{"formula": "B4N3P", "sg": "Cm", "case": "(001) in-plane biaxial strain of -1%", "xc": "r2SCAN", "V/N [Å³/atom]": 7.2}
{"formula": "BaSrPtGe", "sg": "R3m", "xc": "r2SCAN", "remark": "doubtful: two programs disagree under PBEsol", "intraband plasma energy for polarisation parallel to the c axis [eV]": 0.591, "product of resistivity and electron mean free path along the c direction [10⁻¹⁶ Ω m²]": 280.9}